Calculated properties

gas-phase reaction Pt(CO)3(PH3) → Pt(CO)2(PH3) + CO
functional: PBE0-D3(BJ)
Pt-C bond length to the leaving ligand in the reactant: 1.932 angstrom
sum of Wiberg-Mayer bond orders to the leaving ligand: 0.74
relaxed force constant of the dissociating bond: 241 N/m
atoms-in-molecules (AIM) charge on the leaving ligand in the reactant: -0.13 e
vertical bond dissociation energy, electronic energy only: 175 kJ mol⁻¹

gas-phase reaction Pt(CO)3(PMe3) → Pt(CO)2(PMe3) + CO
functional: PBE0-D3(BJ)
Pt-C bond length to the leaving ligand in the reactant: 1.926 angstrom
sum of Wiberg-Mayer bond orders to the leaving ligand: 0.75
relaxed force constant of the dissociating bond: 252 N/m
atoms-in-molecules (AIM) charge on the leaving ligand in the reactant: -0.16 e
vertical bond dissociation energy, electronic energy only: 183 kJ mol⁻¹

gas-phase reaction Pt(CO)3(NH3) → Pt(CO)2(NH3) + CO
functional: PBE0-D3(BJ)
Pt-C bond length to the leaving ligand in the reactant: 1.914 angstrom
sum of Wiberg-Mayer bond orders to the leaving ligand: 0.81
relaxed force constant of the dissociating bond: 250 N/m
atoms-in-molecules (AIM) charge on the leaving ligand in the reactant: -0.15 e
vertical bond dissociation energy, electronic energy only: 188 kJ mol⁻¹